DFT results

According to r2SCAN+D3(BJ)-ATM, substitutional magnesium on the silicon site (site 4 of 5) in 15R-silicon carbide (1 of 35 replaced) has a total spin magnetic moment of the cell of 2 Bohr magnetons and a largest single-site spin moment (m_max) of 0.340 Bohr magnetons.
At the r²SCAN level, a (11-20) slab of hexagonal TaFeB4 (P6/mmm) (4.6 Å thick layer) shows a magnetization M of 0.29 μ_B/atom.
According to LAK, the neutral carbon self-interstitial in hexagonal YScCTe (P63mc) (32-site supercell, all Δμ = 0 relative to the elemental phases) (remark: doubtful: it includes the strain energy of another functional's geometry) has an E_form of 0.69 eV.
According to MACE-MPA-0 (machine-learned potential), rhombohedral K5LiSb2 (R-3m) has a formation energy from the elements of -0.42 eV atom⁻¹.
At the HSE06+D3 level, an ultrathin sheet of rhombohedral TaS2H (R3m) (1 ML) shows a computed Eg (direct) of 3.700 eV.
At the LDA level, Sc2NiGa (P4/mmm) shows a density of states within about 0.2 eV of the Fermi energy of 0.624 states/eV per atom and a ⟨vF⟩ of 3.651 10⁵ m/s.
At the r2SCAN+SOC level, Si substituting for Ga in PdNiCuGa (I-4m2) (1 in 8) shows a density of states within about 0.4 eV of the Fermi energy of 0.328 states/eV per atom.
According to optPBE-vdW, L21 MnCo2Sn (remark: doubtful: the average over energy may be far from the value at the Fermi level itself, and can even change the other way) has a spin polarization around the Fermi energy of 53.54 %.
According to PBEsol, a neutral hafnium-on-palladium antisite defect in cubic HfFe4Pd (F-43m) (supercell size: 24 atoms) has a density of states within about 0.4 eV of the Fermi energy of 1.002 states/eV per atom, a spin polarization around the Fermi energy of -17.08 %, a total spin magnetic moment of the cell of 26.71 Bohr magnetons and a largest single-site spin moment (m_max) of 1.876 Bohr magnetons.
At the r2SCAN+D3(BJ) level, trigonal HfP2O6Cl2 (P-3m1) shows a computed VBM–CBM gap of 5.25 eV.
At the HISS level, the (100) surface of MgCoGe (P4/nmm) (5.8 Å film) shows a density of states within about 0.2 eV of the Fermi energy of 0.431 states/eV per atom.
According to HSE06, a (10-10) slab of trigonal Zr8NO2 (P-3m1) (11.7 Å thick layer) has a density of states within about 0.2 eV of the Fermi energy of 0.613 states/eV per atom.